Calculated properties

(101) surface of α-cristobalite SiO2 with 4.9 Q³ silanols per nm², reaction O-AlH2(NMe3)* + H2O → O-AlH(OH)(NMe3)* + H2 (co-reactant's ligand exchange; following O-H* + AlH3(NMe3) → O-AlH2(NMe3)* + H2; the grafted Al is bonded to one O of the surface), 1.63 nm² cell
functional: HSE06-D3(BJ)//r²SCAN+rVV10
post-reaction slab LUMO (vs. vacuum, any volatile product removed): -0.83 eV